| Crystal | System | Theory | Remark | Result |
|---|---|---|---|---|
| amorphous gallium zinc oxide with an atomic Ga:Zn ratio of 1:5 | Ga atom (neighbours O at 1.83, 1.84 and 1.89 Å; nearest metal Zn at 2.96 Å; 1.78 Å from the defect) with the most spin in its sphere at an O vacancy (charge +1; the missing O was bonded to 1 Ga and 2 Zn; nearest metals Ga at 1.8 Å, Zn at 1.9 Å, Zn at 2.6 Å, Zn at 2.8 Å and Zn at 2.9 Å) | r²SCAN | not checked against measurements; a learned potential made the glass; this method's Ga and In couplings were 30 to 70% too small in two measured radicals; the isotropic part lacks core polarization; this form is never the stable one in HSE06 | isotropic component of the ⁶⁹Ga hyperfine coupling tensor 1695 MHz; principal value of A(⁶⁹Ga) with the smallest magnitude 1631 MHz; ⁶⁹Ga hyperfine coupling A_yy (intermediate-magnitude principal value) 1631 MHz; principal value of A(⁶⁹Ga) with the largest magnitude 1824 MHz |
| am-Ga2O3 | Ga atom (neighbours O at 1.84, 1.89, 1.91, 1.91 and 2.30 Å; nearest metal Ga at 2.79 Å; 4.67 Å from the defect) at an O vacancy holding one H (charge 0; as H on metal; the missing O was bonded to 3 Ga; nearest metals Ga at 1.7 Å, Ga at 2.0 Å, Ga at 2.2 Å, Ga at 3.0 Å and Ga at 3.4 Å) | r²SCAN | not checked against measurements; a learned potential made the glass; this method's Ga and In couplings were 30 to 70% too small in two measured radicals; the isotropic part lacks core polarization; this form is never the stable one in HSE06 | isotropic component of the ⁶⁹Ga hyperfine coupling tensor 97.0 MHz; principal value of A(⁶⁹Ga) with the smallest magnitude 94.0 MHz; ⁶⁹Ga hyperfine coupling A_yy (intermediate-magnitude principal value) 94.0 MHz; principal value of A(⁶⁹Ga) with the largest magnitude 103 MHz |
| amorphous indium gallium oxide with an atomic In:Ga ratio of 1:2 | Ga atom (neighbours O at 1.87, 1.90, 1.93, 1.98 and 2.02 Å; nearest metal Ga at 2.86 Å; 4.14 Å from the defect) at an O vacancy (charge +1; the missing O was bonded to 2 Ga; nearest metals Ga at 1.7 Å, Ga at 1.9 Å, Ga at 2.6 Å, In at 3.3 Å and In at 3.6 Å) | LAK on r2SCAN geometries | not checked against measurements; a learned potential made the glass; the isotropic part lacks core polarization; this form is never the stable one in HSE06 | isotropic component of the ⁶⁹Ga hyperfine coupling tensor 35.9 MHz; principal value of A(⁶⁹Ga) with the smallest magnitude 33.1 MHz; ⁶⁹Ga hyperfine coupling A_yy (intermediate-magnitude principal value) 33.4 MHz; principal value of A(⁶⁹Ga) with the largest magnitude 41.1 MHz |
| amorphous oxide with a metal composition of In:Ga:Zn = 1:2:1 | Ga atom (neighbours O at 1.87, 1.87, 1.88 and 1.93 Å; nearest metal Ga at 3.05 Å; 4.06 Å from the defect) at an O vacancy (charge +1; the missing O was bonded to 1 In and 2 Ga; nearest metals Ga at 1.7 Å, In at 2.0 Å, Ga at 2.4 Å, Zn at 2.7 Å and Ga at 3.6 Å) | LAK on r2SCAN geometries | not checked against measurements; a learned potential made the glass; the isotropic part lacks core polarization; this form is never the stable one in HSE06 | isotropic component of the ⁶⁹Ga hyperfine coupling tensor 56.2 MHz; principal value of A(⁶⁹Ga) with the smallest magnitude 53.9 MHz; ⁶⁹Ga hyperfine coupling A_yy (intermediate-magnitude principal value) 54.1 MHz; principal value of A(⁶⁹Ga) with the largest magnitude 60.6 MHz |
| amorphous gallium zinc oxide with an atomic Ga:Zn ratio of 1:1 | Ga atom (neighbours O at 1.83, 1.83, 1.86 and 1.87 Å; nearest metal Zn at 3.12 Å; 4.72 Å from the defect) at an O vacancy (charge +1; the missing O was bonded to 2 Ga and 2 Zn; nearest metals Ga at 1.9 Å, Zn at 1.9 Å, Zn at 2.5 Å, Zn at 3.0 Å and Ga at 3.1 Å) | HSE06 on r2SCAN geometries | not checked against measurements; a learned potential made the glass; this method's Ga and In couplings were 30 to 70% too small in two measured radicals; the isotropic part lacks core polarization; this form is never the stable one in HSE06 | isotropic component of the ⁶⁹Ga hyperfine coupling tensor 129 MHz; principal value of A(⁶⁹Ga) with the smallest magnitude 124 MHz; ⁶⁹Ga hyperfine coupling A_yy (intermediate-magnitude principal value) 124 MHz; principal value of A(⁶⁹Ga) with the largest magnitude 139 MHz |
| amorphous gallium zinc oxide with an atomic Ga:Zn ratio of 5:1 | Ga atom (neighbours O at 1.87, 1.93, 1.97 and 2.01 Å; nearest metal Ga at 2.96 Å; 1.94 Å from the defect) with the most spin in its sphere at an O vacancy (charge +1; the missing O was bonded to 3 Ga; nearest metals Ga at 1.9 Å, Ga at 2.1 Å, Ga at 2.2 Å, Zn at 2.9 Å and Ga at 3.0 Å) | LAK on r2SCAN geometries | not checked against measurements; a learned potential made the glass; it may ionize in a larger cell; the isotropic part lacks core polarization; this form is never the stable one in HSE06 | isotropic component of the ⁶⁹Ga hyperfine coupling tensor 1889 MHz; principal value of A(⁶⁹Ga) with the smallest magnitude 1848 MHz; ⁶⁹Ga hyperfine coupling A_yy (intermediate-magnitude principal value) 1851 MHz; principal value of A(⁶⁹Ga) with the largest magnitude 1968 MHz |
| amorphous Ga-Zn oxide (Ga:Zn = 1:2) | Ga atom (neighbours O at 1.84, 1.84, 1.84 and 1.90 Å; nearest metal Zn at 2.99 Å; 3.62 Å from the defect) at an O vacancy holding one H (charge 0; as H on metal; the missing O was bonded to 3 Ga; nearest metals Ga at 1.7 Å, Ga at 1.9 Å, Ga at 2.1 Å, Zn at 2.6 Å and Zn at 3.4 Å) | LAK on r2SCAN geometries | not checked against measurements; a learned potential made the glass; it may ionize in a larger cell; the isotropic part lacks core polarization; this form is never the stable one in HSE06 | isotropic component of the ⁶⁹Ga hyperfine coupling tensor 70.6 MHz; principal value of A(⁶⁹Ga) with the smallest magnitude 67.8 MHz; ⁶⁹Ga hyperfine coupling A_yy (intermediate-magnitude principal value) 67.9 MHz; principal value of A(⁶⁹Ga) with the largest magnitude 76.0 MHz |
| amorphous indium gallium oxide with an atomic In:Ga ratio of 1:5 | Ga atom (neighbours O at 1.86, 1.88, 1.94, 1.97 and 2.25 Å; nearest metal Ga at 3.02 Å; 4.72 Å from the defect) at an O vacancy (charge +1; the missing O was bonded to 1 In and 2 Ga; nearest metals Ga at 1.7 Å, In at 1.9 Å, Ga at 2.3 Å, Ga at 3.2 Å and Ga at 3.4 Å) | HSE06 on r2SCAN geometries | not checked against measurements; a learned potential made the glass; this method's Ga and In couplings were 30 to 70% too small in two measured radicals; the isotropic part lacks core polarization; this form is never the stable one in HSE06 | isotropic component of the ⁶⁹Ga hyperfine coupling tensor 58.3 MHz; principal value of A(⁶⁹Ga) with the smallest magnitude 56.0 MHz; ⁶⁹Ga hyperfine coupling A_yy (intermediate-magnitude principal value) 56.2 MHz; principal value of A(⁶⁹Ga) with the largest magnitude 62.7 MHz |
| amorphous oxide with a metal composition of In:Ga:Zn = 1:3:2 | Ga atom (neighbours O at 1.84, 1.88, 1.90, 2.09 and 2.10 Å; nearest metal Zn at 3.04 Å; 4.66 Å from the defect) at an O vacancy holding one H (charge 0; as H on metal; the missing O was bonded to 1 In and 2 Ga; nearest metals Ga at 1.6 Å, Ga at 1.9 Å, In at 2.5 Å, Zn at 3.3 Å and In at 3.5 Å) | LAK on r2SCAN geometries | not checked against measurements; a learned potential made the glass; it may ionize in a larger cell; the isotropic part lacks core polarization; this form is never the stable one in HSE06 | isotropic component of the ⁶⁹Ga hyperfine coupling tensor 83.3 MHz; principal value of A(⁶⁹Ga) with the smallest magnitude 80.1 MHz; ⁶⁹Ga hyperfine coupling A_yy (intermediate-magnitude principal value) 80.4 MHz; principal value of A(⁶⁹Ga) with the largest magnitude 89.3 MHz |
| amorphous oxide with a metal composition of In:Ga:Zn = 1:3:6 | Ga atom (neighbours O at 1.83, 1.87 and 1.88 Å; nearest metal Ga at 2.90 Å; 4.12 Å from the defect) with the most spin in its sphere at an O vacancy holding one H (charge 0; as H on metal; the missing O was bonded to 1 Ga and 3 Zn; nearest metals Ga at 1.8 Å, Zn at 1.9 Å, Zn at 2.2 Å, Zn at 2.7 Å and Zn at 3.3 Å) | LAK on r2SCAN geometries | not checked against measurements; a learned potential made the glass; the isotropic part lacks core polarization; this form is never the stable one in HSE06 | isotropic component of the ⁶⁹Ga hyperfine coupling tensor 2589 MHz; principal value of A(⁶⁹Ga) with the smallest magnitude 2504 MHz; ⁶⁹Ga hyperfine coupling A_yy (intermediate-magnitude principal value) 2506 MHz; principal value of A(⁶⁹Ga) with the largest magnitude 2757 MHz |
| amorphous gallium zinc oxide with an atomic Ga:Zn ratio of 2:1 | Ga atom (neighbours O at 1.86, 1.88, 1.93 and 1.97 Å; nearest metal Ga at 2.77 Å; 2.04 Å from the defect) at an O vacancy (charge +1; the missing O was bonded to 2 Ga and 2 Zn; nearest metals Ga at 1.8 Å, Ga at 2.0 Å, Zn at 2.5 Å, Zn at 2.5 Å and Zn at 2.8 Å) | r²SCAN | not checked against measurements; a learned potential made the glass; this method's Ga and In couplings were 30 to 70% too small in two measured radicals; the isotropic part lacks core polarization; this form is never the stable one in HSE06 | isotropic component of the ⁶⁹Ga hyperfine coupling tensor 699 MHz; principal value of A(⁶⁹Ga) with the smallest magnitude 671 MHz; ⁶⁹Ga hyperfine coupling A_yy (intermediate-magnitude principal value) 673 MHz; principal value of A(⁶⁹Ga) with the largest magnitude 753 MHz |
| underdense amorphous InGaZnO4 of density 5.24 g/cm³ | metal with the most spin at an O vacancy (charge +1) | LAK on r2SCAN geometries | not checked against measurements; a learned potential made the glass; the isotropic part lacks core polarization; such forms are almost never the stable ones; some sites aren't minima in HSE06 | isotropic ⁶⁹Ga hyperfine coupling (mean over 21 sites where that is Ga) 1922 MHz; isotropic ⁶⁹Ga hyperfine coupling (lowest of 21 sites where that is Ga) 842 MHz; isotropic ⁶⁹Ga hyperfine coupling (highest of 21 sites where that is Ga) 3525 MHz; scatter (1σ) of the isotropic ⁶⁹Ga hyperfine coupling (over 21 sites where that is Ga) 733 MHz |